Calculated properties

When Ta2Co2GaSb [I-42d] is calculated with DFT-r2SCAN, the valence-band hole effective mass within the ab plane is 0.83 mₑ and the effective hole mass along the crystallographic c axis is 1.7 mₑ.